First-principles data

PET-OMAD-S (machine-learned potential) run on Na1 Rb1 S4 Sc2 (P-6m2) finished: elastic constant C44 = 24.15 GPa, Poisson's ratio (Hill average) = 0.257, longitudinal speed of sound in a polycrystal = 5.431 km/s, transverse speed of sound in a polycrystal = 3.107 km/s, elastic Debye temperature = 368.9 K
PET-MAD-S 1.6 (machine-learned potential) run on Al1 Rh6 Si4 (P-6m2) finished: elastic constant C44 = 91.82 GPa, Poisson's ratio (Hill average) = 0.355, longitudinal speed of sound in a polycrystal = 5.928 km/s, transverse speed of sound in a polycrystal = 2.809 km/s, elastic Debye temperature = 391.9 K